* Co$_2$MoNiSi$_5$ in Cm: DFT (r2SCAN) DOS within ~0.2 eV of E$_F$ 0.089 states/eV per atom
* CrRh$_5$ in Cmmm: rVV10 DOS within ~0.2 eV of E$_F$ 0.976 states/eV per atom, degree of spin polarisation around E$_F$ 22.33 %, largest single-site spin moment (m$_{max}$) 1.310 μB